Computed values

Pt2MnAl (I4/mmm)
functional: r2SCAN
density: 13.4 g/cm³

SrPdIn3 (Pnma)
functional: r2SCAN
states at the Fermi level: 0.37 per eV per atom

KPN2 (I-42d)
functional: r²SCAN shifted to the HSE06 gap
onset of direct absorption at 1 per μm: 5.28 eV
calculated onset above band gap: 0.01 eV
onset of direct absorption at 10 per μm: 5.90 eV
direct absorption at 589 nm: 0.00 per μm
efficiency of an ideal solar cell 0.5 μm thick by direct absorption: 0.0 %

Ca4Cu3Ga (Pmm2)
functional: r2SCAN
elastic constant (C44): 21.8 GPa
elastic constant (C55): 24.8 GPa
elastic constant (C66): 23.8 GPa

Mg3Si2As4 (C2/c)
functional: r2SCAN
electrons per atom (filled shells, Si 3p): 2.5
electrons per atom (filled shells, As 4s): 1.7
band centre from the valence band top (filled shells, As 4s): -10.38 eV
electrons per atom (filled shells, As 4p): 4.3
band centre from the valence band top (filled shells, As 4p): -2.53 eV

ScPt9Sb2 (P4/mmm)
functional: r2SCAN
nearest neighbours (Pt–Pt): 2.82 Å
nearest neighbours (Sc–Pt): 2.82 Å
nearest neighbours (Pt–Sb): 2.83 Å

ScMnPt2 (Pmmm)
functional: r2SCAN
nearest neighbours (Mn–Pt): 2.75 Å
nearest neighbours (Sc–Pt): 2.81 Å

FrKSe5 (Cm)
functional: r²SCAN+rVV10 shifted to the HSE06 gap
refractive index at 589 nm (at 22° from c): 2.72
refractive index at 589 nm (along b): 3.26
refractive index at 589 nm (at 52° from a): 3.48

KZnNpO5 (C2/c)
functional: r2SCAN
nearest neighbours (Zn–O): 1.95 Å
nearest neighbours (Np–O): 1.96 Å
nearest neighbours (K–O): 2.59 Å

BaRh2Sn3 (Cmcm)
functional: r2SCAN
colour CIELAB (L*): 73
colour CIELAB (a*): 2
colour CIELAB (b*): -2
colour CIELAB (C*): 2

ThAgSn (P63/mmc)
functional: r2SCAN
plasma frequency: 2.84 eV
rms Fermi velocity: 3.86 ×10⁵ m/s
resistivity times mean free path: 24.4 ×10⁻¹⁶ Ω m²
lowest plasma frequency: 2.16 eV
highest plasma frequency: 3.86 eV
resistivity times mean free path along best axis: 13.0 ×10⁻¹⁶ Ω m²

MnCo2Ru (P4/mmm)
functional: r2SCAN
colour CIELAB (L*): 86
colour CIELAB (a*): -1
colour CIELAB (b*): 0.00
colour CIELAB (C*): 1

PmYCl3 (C2/m)
functional: r²SCAN+rVV10 shifted to the HSE06 gap
refractive index at 589 nm (along b): 2.34
refractive index at 589 nm (at 21° from a): 1.73
refractive index at 589 nm (at 48° from c): 2.67

Nb3VSe6 (P6322)
functional: r2SCAN
site moments (V): 1.97 μB

Hf4TiCu (P4/mmm)
functional: r2SCAN
nearest neighbours (Hf–Cu): 2.83 Å
nearest neighbours (Hf–Ti): 3.05 Å

Cs3La2CeS6 (C2/m)
functional: r²SCAN+rVV10
nearest neighbours (Ce–S): 2.89 Å
nearest neighbours (La–S): 2.91 Å
nearest neighbours (Cs–S): 3.51 Å

Na17Al5O16 (Cm)
functional: r2SCAN
bulk modulus: 66 GPa

La2ZnMoO6 (P-1)
functional: r²SCAN+U
nearest neighbours (Mo–O): 2.00 Å
nearest neighbours (Zn–O): 2.05 Å
nearest neighbours (La–O): 2.38 Å

CsPbBrCl2 (P4/mbm)
functional: r²SCAN+rVV10
hole mass (in the ab plane): 0.37 m_e
hole mass (along c): 0.19 m_e

NiTh(PO4)2 (P-3m1)
functional: r²SCAN+U
formation energy: -2.78 eV/atom

Y4MgRh2Cu (P4/mmm)
functional: r2SCAN
volume: 21.5 Å³/atom

alpha-(O2)AuF6
functional: r²SCAN+rVV10
magnetisation: 0.10 T

AgTe2F9 (P-1)
functional: r2SCAN
electron mass within layers: 8.0 m_e
electron density of states mass: 11 m_e
effective density of conduction states at 300 K: 8.6e+20 per cm³
distance to the next conduction band: 0.01 eV
hole density of states mass: 30 m_e
effective density of valence states at 300 K: 4.2e+21 per cm³

BaLaAgTeSe2 (Cmcm)
functional: r²SCAN+rVV10
electron mass (along a): 0.45 m_e
electron mass (along c): 1.1 m_e
electron mass (along b): 1.9 m_e